First-principles data

Crystal & Space group & Case & Functional & Remark & Result \\
\hline
an extra C atom in amorphous MoN & - & mean over cells, no tunneling & PBEsol + harmonic transition-state theory on rescaled r2SCAN geometries and vibrations & not checked against measurements; a most stable site has a host atom moved to another place, and a lower one may have been missed; the glass itself settled at a saddle, which makes this unsure; leaves out a cell with no converged saddle; for H in metallic glasses such barriers are mostly above the measured ones; a learned potential made the glass; may be off by several orders of magnitude & lg(D/(m²·s⁻¹)) at 25 °C -57.7; lg(D/(m²·s⁻¹)) at 100 °C -47.5; lg(D/(m²·s⁻¹)) at 400 °C -29.2 \\
tantalum(III) nitride & P$\bar{6}$2m, hexagonal & Br$_{i}$ migration, parallel to [001], the direction of highest diffusivity, at equilibrium Br replaces one N and pushes it off its site & PBEsol + harmonic transition-state theory on rescaled r2SCAN geometries and vibrations & not checked against measurements; the small cell strains the interstitial, raising its energy; the small cell strains the saddle, raising its energy; one saddle of the network is mostly a move of host atoms, with an assumed prefactor; a lower path may have been missed; most of the impurity would be trapped at vacancies, so a measured diffusivity would be lower & base-10 logarithm of the diffusivity D (m²/s) at 100 °C -54.8; base-10 logarithm of the diffusivity D (m²/s) at 400 °C -33.1; base-10 logarithm of the diffusivity D (m²/s) at 800 °C -23.1; Arrhenius activation energy E$_{a}$ of diffusion at 400 °C 3.59 eV; log₁₀[D₀/(m² s⁻¹)] at 400 °C -6.2 \\
AuAl2 & Fm-3m & P migration by the interstitial mechanism, at rest P takes a site of Au and pushes that atom out & PBEsol + harmonic transition-state theory on rescaled r2SCAN geometries and vibrations & not checked against measurements; the lowest interstitial has a host atom off its site, which may take a high barrier to reach; in the undisturbed crystal it would dissolve less, bind to vacancies more strongly and perhaps move faster; most of the impurity would be trapped at vacancies, so a measured diffusivity would be lower; reaching this path from the most stable site may cost more & base-10 logarithm of the diffusivity D (m²/s) at 100 °C -20.8; base-10 logarithm of the diffusivity D (m²/s) at 400 °C -14.5; base-10 logarithm of the diffusivity D (m²/s) at 800 °C -11.5; Arrhenius activation energy E$_{a}$ of diffusion at 400 °C 1.05 eV; log₁₀[D₀/(m² s⁻¹)] at 400 °C -6.6 \\
Co & P63/mmc & He migration by the interstitial mechanism, ferromagnetic, in the slowest direction, within the (001) plane & r2SCAN + harmonic transition-state theory on rescaled RPBE geometries and vibrations & not checked against measurements; rough, as the barrier is comparable to kT; this functional tends to overestimate metals' moments; most of the impurity would be trapped at vacancies, so a measured diffusivity would be lower & base-10 logarithm of the diffusivity D (m²/s) at 100 °C -9.2; base-10 logarithm of the diffusivity D (m²/s) at 400 °C -8.1; base-10 logarithm of the diffusivity D (m²/s) at 800 °C -7.6; Arrhenius activation energy E$_{a}$ of diffusion at 400 °C 0.17 eV; log₁₀[D₀/(m² s⁻¹)] at 400 °C -6.8 \\